Computed values

Compound & Space group & Case & Theory & Remark & Result \\
\hline
non-crystalline In–Ga–Zn oxide with [In]:[Ga]:[Zn] = 1:4:1 & - & O atom (bonded to 3 Ga and 1 Zn; to 1 In and 2 Ga without the defect; 3.34 Å from the defect) at an O vacancy holding one H (charge -1; as H on metal; the missing O was bonded to 3 Ga; nearest metals Ga at 1.8 Å, Ga at 2.0 Å, Ga at 2.3 Å, In at 2.8 Å and Ga at 2.9 Å) & HSE06 on r²SCAN geometries & such values missed their lab check; a learned potential made the glass; metals trap two of the electrons, and in HSE06 such forms are almost never as stable as charge +1; includes a lasting rearrangement of the glass & C_Q(¹⁷O) -3.64 MHz \\
the reaction RhCl(PF3)2* + Si* → Rh(PF3)2* + SiCl* on Rh(111) precovered with 10.2 Si per nm² & - & 1.57 nm² cell & RPBE//rev-vdW-DF2 & the clean surface's value is doubtful; the barrier may be too low, as DFT didn't follow the whole path; the clean surface's cell may differ in width & change in apparent activation energy relative to the clean surface, both measured from the gas phase -0.15 eV \\
gaseous Sn(SiCl3)Cl3⁻ & - & doublet, anion of: trichloro(trichlorosilyl)tin & ωB97X-D3(BJ) & - & min. Hirshfeld spin pop. per terminal Cl on central Sn 0.03; highest Hirshfeld spin population of any monatomic Cl ligand on the central Sn atom 0.18 \\
monoclinic hafnium dioxide & - & complex formed by F replacing O and an O-site vacancy, 4-fold Hf-coordinated O site (mean distance 2.20 Å) and 3-fold Hf-coordinated O site (mean distance 2.08 Å), total magnetic moment 1 μB for q = 0 and 0 μB for q = -1 & HSE & the host also self-traps holes; such energies were too low in their lab check & vertical photoluminescence energy for hole capture at charge -1 4.67 eV \\
gas-phase dissociative ionization e⁻ + RuCp(SiH3)(CO) → RuCp(CO) + SiH3⁺ + 2 e⁻ & - & - & r²SCAN-D4//ωB97X-D3(BJ) & not checked against measurements & thermochemical reaction threshold ΔE(0 K) 11.73 eV \\
amorphous Al$_2$O$_3$ with 7.2×10¹⁴ OH/cm² & - & reaction O-H* + MoCl5 → O-MoCl4* + HCl at a full inhibitor layer of HCOOH (bound by HCOOH + OH* → CHO2* + H2O; 4.5 per nm²), less one molecule per cell,, lateral cell area 1.11 nm², under 10 Pa of gas & transition-state theory on rev-vdW-DF2//r²SCAN+rVV10 & not checked against measurements; one patch of a glass that a learned potential made; the slab has a lower form; with estimated vibrations & Arrhenius activation energy referenced to the adsorbed state at 400 °C 2.03 eV; log10 of the first-order rate constant for reaction of the adsorbed species, in s⁻¹, at 400 °C -2.0; log10 k$_r$ (reverse reaction, k$_r$ in s⁻¹) at 400 °C 5.5; log10 γ (γ = reaction probability per collision) at 400 °C -9.8 \\
amorphous In-Zn mixed oxide with a molar In-to-Zn ratio of 1:1 & - & O atom (neighbours Zn at 2.14 Å (which has 4 O), In at 2.22 Å (5 O), In at 2.26 Å (6 O), In at 2.28 Å (6 O); 3.08 Å from the defect) at an O vacancy (charge +1; the missing O was bonded to 4 In; nearest metals In at 1.9 Å, In at 2.2 Å, In at 2.7 Å, In at 2.7 Å and Zn at 3.1 Å) & HSE06 on r²SCAN geometries & not checked against measurements; a learned potential made the glass; it may ionize in a larger cell; this form is never the stable one in HSE06 & ¹⁷O isotropic hfcc -49.1 MHz; smallest-magnitude ¹⁷O A-tensor principal component -39.9 MHz; ¹⁷O HFC tensor principal value of intermediate magnitude -40.1 MHz; largest-magnitude principal value of the ¹⁷O hyperfine tensor -67.2 MHz \\
Si$_2$Cl$_6$(ads) on TiN(111) with oxygen termination (1 ML, next nitrogen sites) and an H:O ratio of 1:3 in the terminating layer, H being bound to O & - & molecular adsorbate, areal density 1.08 nm⁻² & r²SCAN+rVV10 & not checked against measurements; an idealized termination & ΔE$_{ads}$ (negative means binding) -0.72 eV \\
vacancy-compensated Y-doped Pca2₁ HfO$_2$ (Y on 6.25% of cation sites, vacancies on 1.56% of O sites) with the dopants filling adjacent cation planes normal to b in turn & - & Hf$_{30}$Y$_2$O$_{63}$ cell relaxed to zero stress, P reversal in 32 f.u., lowest-energy path obtained with no constraints imposed & r²SCAN & not checked against measurements & ferroelectric switching barrier 54.1 meV per formula unit \\
single gas-phase pair of neutral Ti and Te atoms & - & lowest-energy electronic solution found, vs. two non-interacting atoms & scalar-relativistic MP2 & not checked against measurements & interaction potential at an internuclear distance of 0.6 Å 1062.7 eV; interaction potential at an internuclear distance of 0.7 Å 621.8 eV; interaction potential at an internuclear distance of 0.8 Å 389.6 eV; interaction potential at an internuclear distance of 0.9 Å 256.8 eV; interaction potential at an internuclear distance of 1 Å 172.9 eV; interaction potential at an internuclear distance of 1.1 Å 116.3 eV \\
perovskite-phase BaTiO$_3$ with Zr occupying 7 of the Ti sites in 8 formula units & - & single quasirandom supercell with P1 symmetry at zero stress & r²SCAN+rVV10 & not checked against measurements; its symmetry isn't settled & fractional contribution of oxygen to the valence band edge 0.99; fraction of Ti character at the bottom of the conduction band 0.64; fraction of Zr character at the bottom of the conduction band 0.28; fraction of O character at the bottom of the conduction band 0.06 \\
α-trisilicon tetranitride & #159 & interstitial Ag, chemical potentials referenced to the elemental phases & r²SCAN with HSE06 band edges & a lower state may be missing; not checked against measurements & ΔH$_f$ (E$_F$ = E$_{VBM}$ + E$_g$/2) 2.58 eV; energetically most favorable charge state, Fermi level halfway between VBM and CBM 1 e \\
aqueous Si(OH)$_3$-CH$_2$SiH$_3$ + H2O reaction (Si–C cleavage, cluster model of SiC or SiCO) & - & 4 further explicit waters, in pure water, an alternative to the lowest path found, dissociative path & ωB97M-V/SMD//B3LYP-D4 & this method missed its lab check; rough, as a constrained structure stands in for a saddle & effective activation Gibbs energy at 25 °C (maximum rise above the lowest preceding minimum, reactants included) 206.8 kJ mol⁻¹ \\
hydroxylated anatase TiO2(001), with 4.7 terminal OH per nm² & - & reaction O-TiCl3* + H2O → O-TiCl2(OH)* + HCl (co-reactant's ligand exchange; following O-H* + TiCl4 → O-TiCl3* + HCl; the grafted Ti is bonded to one O and one OH of the surface), 1.28 nm² cell & r²SCAN+rVV10 & this method missed its lab check on barriers; a higher saddle may lie on the way; the barrier may be largely the molecule's release from another site & activation energy with respect to the adsorbed reactant 0.94 eV; transition-state energy relative to the separated reactants -0.07 eV \\
e + SF$_2$Br → F + SFBr+ + 2e (dissociative ionization, gas phase) & - & - & r²SCAN-D4//ωB97X-D3(BJ) & not checked against measurements & thermochemical reaction threshold ΔE(0 K) 11.73 eV \\
CH3OH adsorbed on Mo(110) & - & - & optB88-vdW//rev-vdW-DF2 & the same calculation in rev-vdW-DF2 missed its lab check & binding energy to the surface (negative if bound) -0.87 eV; ΔE$_f$ (vs. CH$_4$(g), H$_2$O(g), H$_2$(g)) 0.28 eV \\
gas-phase dissociative ionization e⁻ + ZnCl(acac) → Zn(acac) + Cl⁺ + 2 e⁻ & - & acac: acetylacetonato & r²SCAN-D4//ωB97X-D3(BJ) & not checked against measurements & thermochemical reaction threshold ΔE(0 K) 17.59 eV \\
fluorosilicate glass (SiOF) with 7% F (modelled as Si36F8O68) & - & reaction Si-F + H2O → Si-OH + HF of one molecule with one Si-F bond, lowest found in a search over such bonds & r²SCAN+rVV10 & barely checked against measurements; the glass is a bond-switching model; probably about 0.2 eV too low, to judge by coupled cluster on molecules & transition-state energy relative to the gas-phase molecule and pristine glass 0.62 eV \\
gas-phase dissociation Rh(Me-amd)(C2H4)2⁺ → Rh(C2H4)2 + Me-amd⁺ (rearranged) & - & Me-amd: N,N'-dimethylacetamidinato & ωB97M-V//ωB97X-D3(BJ) & not checked against measurements & dissociation energy D_0 4.71 eV \\
the gas-phase reaction Li(guan) → Li + guan & - & guan: N,N'-diisopropyl-2-dimethylamidoguanidinato & a collision-limit estimate on ωB97M(2)//PBE0-D3(BJ) & not checked against measurements & upper-limit estimate of log10(k$_∞$ / s⁻¹) at T = 200 °C -22.7; upper-limit estimate of log10(k$_∞$ / s⁻¹) at T = 300 °C -15.8; upper-limit estimate of log10(k$_∞$ / s⁻¹) at T = 400 °C -10.9 \\
ScF$_3$(100) at its fivefold site & - & reaction Sc* + CO(g) → Sc(CO)* at a top Sc atom (originally bonded to 5 F), 1.62 nm² surface cell & rev-vdW-DF2//r²SCAN+rVV10 & not checked against measurements & ligand-uptake reaction energy -0.61 eV \\
SiCl$_2$ on the Mo/Si-terminated (110) surface of tetragonal MoSi$_2$ & - & - & optB88-vdW//rev-vdW-DF2 & the same calculation in rev-vdW-DF2 missed its lab check on binding energies & adsorption Gibbs free energy ΔG$_{ads}$(T, p) at T = 200 °C and p = 10 Pa, harmonic approximation -1.06 eV; adsorption Gibbs free energy ΔG$_{ads}$(T, p) at T = 300 °C and p = 10 Pa, harmonic approximation -0.80 eV; adsorption Gibbs free energy ΔG$_{ads}$(T, p) at T = 400 °C and p = 10 Pa, harmonic approximation -0.55 eV \\
reaction Ru(cod)(CO)3* + O* → Ru(CO)3* + cyclo[CH(O)CH2CH2CHCHCH2CH2CH]* on Ru(0001) & - & cod: 1,5-cyclooctadiene & harmonic transition-state theory on RPBE//rev-vdW-DF2 & a ligand is bound by another atom than usual; the barrier may be too low, as DFT didn't follow the whole path; a much lower path may exist; only an estimate, as no saddle converged & log₁₀(k$_1$/s⁻¹), forward step, per site with θ = 1 for each adsorbed reactant, T = 200 °C -23.5; log₁₀(k$_1$/s⁻¹), forward step, per site with θ = 1 for each adsorbed reactant, T = 300 °C -16.9; log₁₀(k$_1$/s⁻¹), forward step, per site with θ = 1 for each adsorbed reactant, T = 400 °C -12.3 \\
the gas-phase reaction BEt3 + H2S → BEt2(SH) + C2H6 & - & - & ωB97M-V//PBE0-D3(BJ) & not checked against measurements; the barrier from the reactants' complex may be much higher & Δ‡H (one step, 298 K, from separated reactants) 85.8 kJ mol⁻¹; one-step Gibbs activation energy at 298 K and 1 bar with respect to the free reactants 134 kJ mol⁻¹; one-step Gibbs activation energy at 500 K and 1 bar with respect to the free reactants 166 kJ mol⁻¹; one-step Gibbs activation energy at 700 K and 1 bar with respect to the free reactants 197 kJ mol⁻¹ \\
dissociative attachment process e + MoOBr$_3$ → Br + MoOBr$_2$⁻ in the gas phase & - & - & B2GP-PLYP-D3(BJ)//ωB97X-D3(BJ) & not checked against measurements & thermochemical reaction threshold ΔE(0 K) 0.84 eV \\
cubic indium sesquioxide & - & Sc replacing In, minimum-energy configuration at every charge state & HSE & the supercell may bias an open shell's anisotropy; it may have changed its form; not checked against measurements & defect level (+1/0) above E$_v$ with +2% biaxial strain in the (001) plane, in the energetically preferred orientation 0.249 eV \\
Si$_4$O$_5$N$_2$ on (001) silicon & - & Si dangling bond (backed by three Si, a centre of the Pb family) near the interface, 0.9 Å into the Si from interface 1, total charge -1, reaction: Si-H + H in a bond of the channel → bare Si + H2 & r²SCAN & one path at one site in one model; the bonds that change differ from those named; the same calculation in HSE06 missed its lab check & energy of the initial state relative to the neutral dangling bond alone, H2 in the gas and an electron at the conduction edge of Si 0.22 eV; energy of the transition state relative to the neutral dangling bond alone, H2 in the gas and an electron at the conduction edge of Si 0.86 eV; energy of the final state relative to the neutral dangling bond alone, H2 in the gas and an electron at the conduction edge of Si 0.64 eV \\
the gas-phase reaction InCl2(NHEt) → InCl2(NH2) + C2H4 & - & - & ωB97M-V & not checked against measurements & ΔH^‡(298 K), single step 281.0 kJ mol⁻¹; ΔG^‡ for one step at 298 K, 1 bar 281 kJ mol⁻¹; ΔG^‡ for one step at 500 K, 1 bar 281 kJ mol⁻¹; ΔG^‡ for one step at 700 K, 1 bar 281 kJ mol⁻¹; entropy of activation at 298 K and 1 bar (one step) 1 J/(mol K) \\
oxidative addition of H$_2$O to Ir(acac)(CO) to form IrH(acac)(OH)(CO) in the gas phase & - & acac: acetylacetonate & ωB97X-D3(BJ) & - & activation entropy at 298 K and 1 bar relative to the separated reactants on the singlet surface -153.5 J/(mol K); ZPVE term in the enthalpy barrier for the singlet channel with respect to infinitely separated reactants -0.2 kJ mol⁻¹ \\
one Fe atom on free-standing graphene with a Stone-Wales defect & - & where it lands & r²SCAN+rVV10 & - & Bader charge of Fe 0.57 e; Hirshfeld atomic spin moment, Fe 3.86 μB; total magnetic moment 4 μB; nearest-neighbour Fe–C distance 2.04 angstrom \\
bond-breaking step that turns adsorbed AlI$_2$ into adsorbed AlI plus iodine adatom on Al/Ni-terminated NiAl(110) & - & - & rev-vdW-DF2 & this method missed its lab check & forward activation barrier from the adsorbed reactant 0.09 eV \\
splitting of surface-bound HF into fluorine and hydrogen adatoms on the Si-terminated (021) face of TiSi$_2$ in the C49 structure (a axis shortest, b axis longest) & - & - & rev-vdW-DF2 & - & d(F–H) at the transition state for the bond being cleaved 1.15 angstrom; magnitude of the imaginary frequency at the transition state in the rigid-slab approximation 641 1/cm; net adsorbate charge at the transition state from Bader analysis -0.40 e; ΔE$_{ZPE}$‡ for the forward reaction -0.12 eV \\